With PBE0-D3(BJ)//ωB97X-D3(BJ), we obtain for the gas-phase dissociation MnCp(CO)(NCMe) → Mn(CO)(NCMe) + Cp (NCMe: acetonitrile) (remark: not checked against measurements; a ground state's spin is unsure) a bond dissociation energy at 0 K of 2.86 eV. Calculations on the reaction Hf(C2H5)2* + F* + C2H6(g) → Hf(C2H5)3* + HF(g) at a top Hf atom (originally bonded to 6 F; already out on the surface, 6.3 Å from its lattice site) on fluorinated monoclinic HfO2(-111), with 18.3 F per nm² (in a rebuilt form of the surface, 1.31 nm² cell) with RPBE//r²SCAN+rVV10 (remark: not checked against measurements; the surface has many rebuilt forms, and lower ones may exist; the surface is metastable, as it has a lower form) yield a reaction energy of the ligand's uptake of 2.79 eV. Calculations on the reaction OH(surface) + HF(g) → F(surface) + H2O(g) on partially F-exchanged GaN(101̄0) (2.0 OH per nm² replaced by F), originally with one OH on each top Ga and one H on each top N (cell area 0.99 nm²) with r²SCAN+rVV10 (remark: not checked against measurements) yield a mean reaction energy (from zero up to this coverage) of -0.27 eV and a mean reaction energy (from 1.0 per nm² up to this coverage) of -0.27 eV. With r²SCAN on r²SCAN+rVV10 geometries, we obtain for a surface Ir atom (bonded to H and 9 Ir, and to N of the adsorbate; 0.3 Å above the adsorbate-free surface's top heavy atom) beside the adsorbed product of the step NH2* → NH* + H* (earlier: NH2 is adsorbed alone) on pristine Ir(111) (adsorbate coverage of 0.98 per nm²) (remark: the product may have lower forms) a Bader charge of Ir (ground state) of 0.17 e and a Bader charge of Ir (with the core hole, counting its charge) of -0.01 e. Calculations on diffusion of the pair of substitutional S and a vacancy on Ti sites along the (011) twin boundary in C54 TiSi2 (with a the shortest axis and c the longest) with RPBE (remark: not checked against measurements; the defect's lowest form includes an antisite, and might come apart) yield a segregation energy from the same defect in bulk TiSi2 (negative if bound) of -0.78 eV. With PBEsol ΔSCF on r²SCAN+rVV10 geometries, we obtain for a surface Ga atom (bonded to H and 3 As; 0.1 Å below the adsorbate-free surface's top heavy atom) beside the adsorbed product of the step H2 → H* + H* (H2 dissociates at a bond to H) on clean GaAs(110) (adsorbate coverage of 0.74 per nm²) (remark: its lab check passed, but had no case like this; the product may have lower forms) a core-level Ga 2p3/2 binding-energy shift (relative to the substrate's own line) of -0.19 eV. Calculations on the recoil ejection of SiO from the surface of initially bare β-Si3N4(10-10), then modified (2 N replaced by 3 O: 6.0 per nm²) (kick along the outward normal to the group SiO as a whole with ligands that it shared with its neighbours, which has 3 Si-O and 1 O-Si bonds to the surface and whose Si lies 2.42 Å below the highest atom, 1.32 nm² cell at 0 K) with RPBE on r²SCAN geometries (remark: not checked against measurements) yield a frozen-atom removal energy (to take neutral SiO far away with every atom frozen) of 14.81 eV. With HISS, we obtain for substitutional Tc on the Ti site (TcTi) in rutile TiO₂ (total magnetic moment 2 μB for q = +1 and 3 μB for q = 0) (remark: the carrier changes its orbital on the way; depends on the cell's size; the host also self-traps holes; from an extrapolated curve; such barriers missed their lab check, and real ones can be far lower) a classical capture barrier from the configuration-coordinate curves (hole capture at charge 0) of 0.10 eV. Calculations on a Si dangling bond (Si₂Ge back-bonds) near the interface of SiO₂ with Si₀.₇₅Ge₀.₂₅(110) strained to the Si lattice (0.8 Å into the Si0.75Ge0.25 from interface 2, total charge 0, reaction: Si• + HF → Si-F + H) with LC-ωPBE (remark: one path at one site in one model; not checked against measurements) yield a reaction energy from separated reactants to separated products of 0.48 eV. With HSE06 on r²SCAN+rVV10 geometries, we obtain for a substrate-free ZrO₂ film 6 cation layers thick, cut parallel to the (100) plane of the antipolar Pbca crystal (Miller indices refer to a 10.1 × 5.3 × 5.1 Å cell, 2 O per 27 Å² cell on each surface replaced by 2 F each) (remark: not checked against measurements; the bare film is only metastable) an energy change from the bare film (per O replaced by 2 F, taking up HF and giving off H2O, negative if favorable) of -2.328 eV and a change in ionisation energy from the bare film (from the bulk band edge, mean of both faces) of 0.33 eV. Calculations on a slab model of the monoclinic Hf₀.₅Zr₀.₅O₂ (1̄11) surface (P21/c, free-standing, 6 cation layers) (Hf and Zr in alternate planes, bare, 1 Ca on Hf sites and 1 O vacancy per 44 Å² cell, dopants in the second cation layer) with one-shot HSE06 on r²SCAN+rVV10 orbitals and geometries (remark: not checked against measurements; includes a move of the O vacancy to the surface) yield a solution energy (taking up rock-salt CaO and giving off monoclinic HfO2) of 0.492 eV per Ca. With PBEsol on rescaled r²SCAN geometries, we obtain for one Ar atom captured by the Al monovacancy in CoAl (Pm3̄m) (remark: not checked against measurements; run without spin, though r2SCAN would give the crystal moments; the small cell strains the interstitial, raising its energy) a log10 of the vacancies per host atom needed to trap half of the Ar (100 °C) of -90.6, a log10 of the vacancies per host atom needed to trap half of the Ar (400 °C) of -50.2 and a log10 of the vacancies per host atom needed to trap half of the Ar (800 °C) of -31.5. Calculations on the reaction La-O + CH3OH → La-OCH3 + H-O of one molecule with one La-O bond in amorphous La2Si2O7 (at one 2.16 Å bond picked for a low transition state and for a low product, with the attacked La bonded to 6 O, and the leaving O to 3 La at angles of 127° and 138° to the bond) with transition-state theory on r²SCAN+rVV10 (remark: not checked against measurements; a learned potential made the glass; other bonds change too; may be several orders of magnitude too high; the search is unsure in glasses with a metal; the attacked bond doesn't fully break; no tunnelling or back reaction) yield a log10 of the rate per bond in s⁻¹ (in equilibrium with the gas at 1 bar, 25 °C) of 0.9. Calculations on a C–vacancy defect pair (CO–VO) in m-HfO₂ (O sites: CN = 4 to Hf, d_avg = 2.20 Å, and CN = 3 to Hf, d_avg = 2.08 Å, M = 0 μB (q = +2), 1 μB (q = +1), metastable at q = +2) with DD-r²SCAN (remark: one charge is never the lowest (negative U); a lower electronic state was found; the carrier changes its orbital on the way; one vibration describes it poorly; from an extrapolated curve; such barriers missed their lab check, and real ones can be far lower) yield a classical capture barrier from the configuration-coordinate curves (electron capture at charge +2) of 0.04 eV. With transition-state theory on r²SCAN+rVV10, we obtain for the reaction W(CO)5* → W(CO)4* + CO* (further dissociation; following W(CO)6 → W(CO)5* + CO*; the grafted W is bonded to four W of the surface) on bare W(110) surface (surface supercell of 1.13 nm²) (remark: not checked against measurements) a log10 of the rate constant of crossing the barrier in s⁻¹ (from the start of the path, 100 °C) of 9.0, a log10 of the rate constant of crossing the barrier in s⁻¹ (from the start of the path, 200 °C) of 9.9, a log10 of the rate constant of crossing the barrier in s⁻¹ (from the start of the path, 300 °C) of 10.4 and a log10 of the rate constant of crossing the barrier in s⁻¹ (from the start of the path, 400 °C) of 10.8. With r2SCAN, we obtain for an O atom (bonded to 1 In and 3 Zn; 3.02 Å from the defect) at an O vacancy (charge +2; the missing O was bonded to 3 In and 1 Zn; nearest metals Zn at 2.1 Å, In at 2.5 Å, In at 2.6 Å, In at 2.8 Å and Zn at 3.1 Å) in amorphous indium gallium zinc oxide with an atomic ratio of In:Ga:Zn = 5:1:3 (remark: such values missed their lab check; a learned potential made the glass; includes a lasting rearrangement of the glass; the sign means little, as η is near 1) a quadrupole coupling C_Q of ¹⁷O of 2.25 MHz and a field-gradient asymmetry η of 0.97. With r²SCAN on r²SCAN+rVV10 geometries, we obtain for a Mg atom (bonded to 3 O of the surface) of the adsorbed product of the step O-H* + O-Mg(C5H5)* → (O)2Mg* + CpH (earlier: MgCp2 binds at O-H and loses Cp as CpH) on hydroxylated α-Al₂O₃ (0001) facet with bridge-bonded OH at a surface concentration of 15.3/nm² (adsorbate coverage of 0.73 per nm²) (remark: the product may have lower forms) a Bader charge of Mg (ground state) of 1.65 e, a Bader charge of Mg (with the core hole, counting its charge) of 2.29 e and an adsorbate's gain of Bader electrons with the core hole (which overstates the charge transfer) of 0.37. Calculations on a Ga atom (bonded to 4 O; 3.10 Å from the defect) at interstitial H (charge +1; as a hydroxyl; nearest metals In at 2.5 Å, In at 2.6 Å, In at 2.8 Å, In at 2.9 Å and Ga at 3.1 Å) in amorphous indium gallium zinc oxide with an atomic ratio of In:Ga:Zn = 2:3:1 with HSE06 on r²SCAN geometries (remark: such values missed their lab check; a learned potential made the glass) yield a quadrupole coupling C_Q of ⁷¹Ga of 16.2 MHz. With LDA, we obtain for an anti-aligned MgCl₂-on-ZrS₂ bilayer in the AbC AcB registry (site order bottom to top, uppercase = anion, coherently strained layers) (remark: not checked against measurements) an interlayer spacing between the facing atomic planes of 2.912 Å, an electrostatic potential step (vacuum above minus below) of 122.2 mV, an interlayer shear mode of rigid layers of 21.3 cm-1 and an interlayer breathing mode of rigid layers of 43.4 cm-1. With r2SCAN, we obtain for a Zn atom (bonded to 4 O at 1.88 to 2.14 Å) in amorphous Ga-Zn oxide (Ga:Zn = 1:5) (defect-free, quenched sample 3) (remark: such values missed their lab check; a learned potential made the glass) a quadrupole coupling C_Q of ⁶⁷Zn of 27.3 MHz and a field-gradient asymmetry η of 0.50. With HSE06 on r²SCAN geometries, we obtain for an In atom (bonded to 6 O; 2.79 Å from the defect) at interstitial H (charge +1; as a hydroxyl; nearest metals In at 2.6 Å, In at 2.7 Å, Ga at 2.7 Å, In at 2.8 Å and In at 3.0 Å) in amorphous indium gallium zinc oxide with an atomic ratio of In:Ga:Zn = 2:1:2 (remark: such values missed their lab check, which had only other elements; a learned potential made the glass) a quadrupole coupling C_Q of ¹¹⁵In of -307 MHz. With r2SCAN, we obtain for interstitial Ge at the Lomer edge dislocation in Ge (Fd-3m) (Burgers vector 1/2⟨110⟩, line along ⟨110⟩, glide plane (001), core structure: 5/7 ring, one defect per 16.1 Å of line) (remark: the crystal between the cell's cores is strongly sheared) a distance of its best site from the core's centre (charge 0) of 1.0 Å and an excess Voronoi volume of its best site in the clean core (charge 0) of 9.9 %. With HISS, we obtain for substitutional Ag on the Al site (AgAl) in AlN (total magnetic moment 1 μB for q = -1 and 0 μB for q = -2) (remark: this method missed its lab check) a transition level above valence band (-1/-2) of 2.81 eV and a transition level below conduction band (-1/-2) of 3.81 eV. Calculations on an O atom (bonded to 4 In; 2.77 Å from the defect) at interstitial H (charge +1; as a hydroxyl; nearest metals In at 2.5 Å, In at 2.6 Å, In at 2.6 Å, In at 2.7 Å and In at 3.2 Å) in amorphous indium gallium zinc oxide with an atomic ratio of In:Ga:Zn = 10:1:1 with HSE06 on r²SCAN geometries (remark: such values missed their lab check; a learned potential made the glass) yield a quadrupole coupling C_Q of ¹⁷O of 3.73 MHz. Calculations on an O atom (bonded to 3 Ga; 3.12 Å from the defect) at an O vacancy (charge +2; the missing O was bonded to 1 In, 1 Ga and 1 Zn; nearest metals Zn at 2.2 Å, In at 2.4 Å, Ga at 2.7 Å, Ga at 3.2 Å and Ga at 3.8 Å) in amorphous indium gallium zinc oxide with an atomic ratio of In:Ga:Zn = 1:4:1 with r2SCAN (remark: not checked against measurements; a learned potential made the glass; without the cell's charged background, about 0.2 eV higher per unit of positive charge; with the core hole its sign may differ) yield an initial-state O 1s binding-energy shift (relative to its element's mean in the defect-free film) of 0.26 eV and an initial-state O 1s binding-energy shift (relative to the same atom without the defect) of -0.06 eV. With HSE06 on r²SCAN geometries, we obtain for an In atom (bonded to 4 O and 1 H; to 5 O without the defect; 1.86 Å from the defect) at interstitial H (charge -1; as H on metal; nearest metals Zn at 1.6 Å, In at 1.9 Å, Ga at 2.8 Å, In at 2.9 Å and Ga at 3.0 Å) in amorphous In-Ga-Zn oxide (In:Ga:Zn = 4:1:1) (remark: such values missed their lab check, which had only other elements; a learned potential made the glass; usually not the lowest form at this charge; includes a lasting rearrangement of the glass) a quadrupole coupling C_Q of ¹¹⁵In of -321 MHz. Calculations on an O atom (bonded to 2 Ga and 1 Zn; 2.88 Å from the defect) at an O vacancy holding one H (charge +1; as H on metal; the missing O was bonded to 2 Ga and 1 Zn; nearest metals Ga at 1.8 Å, Zn at 2.2 Å, Ga at 2.9 Å, Zn at 3.1 Å and Zn at 3.2 Å) in amorphous indium gallium zinc oxide with an atomic ratio of In:Ga:Zn = 1:1:2 with LAK on r²SCAN geometries (remark: such values missed their lab check; a learned potential made the glass; includes a lasting rearrangement of the glass) yield a quadrupole coupling C_Q of ¹⁷O of 4.97 MHz. With HSE06 on r²SCAN geometries, we obtain for an O atom (bonded to 2 Ga and 1 Zn; 2.78 Å from the defect) at an O vacancy holding one H (charge +1; as H on metal; the missing O was bonded to 2 Ga and 2 Zn; nearest metals Ga at 1.7 Å, Ga at 2.2 Å, Zn at 2.5 Å, Zn at 2.5 Å and Zn at 2.9 Å) in amorphous Ga-Zn oxide (Ga:Zn = 2:1) (remark: such values missed their lab check; a learned potential made the glass) a quadrupole coupling C_Q of ¹⁷O of 6.57 MHz. Calculations on an O vacancy with added F near the interface of SiO2 on the polar faces of 4H-SiC (model 3) (d = 0.8 Å into a-SiO₂ from interface 1, 4H-SiC(0001) Si face / a-SiO₂) with TASK (remark: one site in one model; the passivant doesn't stay bonded at the defect; its depth differs with its charge; the same calculation in HSE06 missed its lab check) yield a transition level above valence band of 4H-SiC (+1/0) of 1.41 eV. Calculations on a single oxygen atom on the (0001) face of rhenium with transition-state theory on RPBE with r²SCAN+rVV10's prefactor (remark: the same calculation in r2SCAN+rVV10 missed its lab check on barriers) yield a rate per path of hopping in the easiest direction (25 °C) of 0.94 s⁻¹, a rate per path of hopping in the easiest direction (100 °C) of 390 s⁻¹, a rate per path of hopping in the easiest direction (250 °C) of 380000 s⁻¹ and a rate per path of hopping in the easiest direction (400 °C) of 1.8e+07 s⁻¹. Calculations on one N atom on defective freestanding ML 1H-WS₂ (single S vacancy in the top plane) with HSE06-D3(BJ) on r²SCAN+rVV10 geometries (remark: barely checked against measurements) yield a binding energy (at its deepest site, against the free atom, positive if bound) of 6.15 eV, an energy relative to ½ N2 (at its deepest site) of -1.28 eV and an energy relative to an adatom on the pristine sheet (at its deepest site) of -5.32 eV. With r²SCAN+rVV10//rev-vdW-DF2, we obtain for the reaction Ru(dmpd)2* → Ru(CH3C(CH)CHC(CH2)CH3)(dmpd)* + H* on Ru(10-15) precovered with 1.2 dmpd per nm² (1.69 nm² cell, dmpd: 2,4-dimethylpentadienyl) (remark: the same calculation in rev-vdW-DF2 missed its lab check on clean surfaces' barriers) an energy of the transition state relative to the gas-phase reactant of -3.39 eV and an energy of the transition state less that on the clean surface, both relative to the gas of 1.91 eV.